Simulation summary

Within LAK on r2SCAN geometries, an In atom (with a share of the trapped electrons; neighbours O at 2.07, 2.11 and 2.12 Å; nearest metal In at 2.77 Å; 1.46 Å from the defect) at an O vacancy (charge 0; the missing O was bonded to 3 In and 1 Zn; nearest metals In at 1.5 Å, In at 2.0 Å, Zn at 2.8 Å, In at 2.8 Å and In at 3.3 Å) in amorphous InGaZnO4 of low density (5.24 g/cm³) (remark: such values missed their lab check, which had only other elements; a learned potential made the glass) is found to have a ¹¹⁵In C_Q of 248 MHz and an EFG asymmetry parameter η of 0.37. Within PBEsol on r2SCAN+rVV10 geometries, perovskite CaTiO3 with 3 Sn for Ti in 8 formula units (one quasi-random cell, stress-free, space group P1, pseudocubic axes a ≤ b ≤ c) (remark: not checked against measurements) is found to have a ⟨Z*aa⟩ of Ca of 2.40 e, a ⟨Z*bb⟩ of Ca of 2.45 e, an average Born effective charge of Ca along the c axis of 2.47 e, a ⟨Z*aa⟩ of Sn of 4.42 e, a ⟨Z*bb⟩ of Sn of 4.47 e and an average Born effective charge of Sn along the c axis of 5.07 e.